Calculated properties

uncharged aqueous species [Sn(C5H7O2)(OH)3(H2O)], distorted octahedral, singlet, ligand bound by 2 carbonyl O; ligand, in any protonation state: acetylacetonate
functional: ωB97M-V/SMD//B3LYP-D4 with no outer waters
lowest Wiberg bond order from Sn to the ligand's carbonyl O: 0.40
highest Wiberg bond order from Sn to the ligand's carbonyl O: 0.41
WBI_min(Sn–OH): 0.60
highest Wiberg bond index (WBI) between Sn and a hydroxide ligand: 0.61
tin–water Wiberg bond order (WBO): 0.26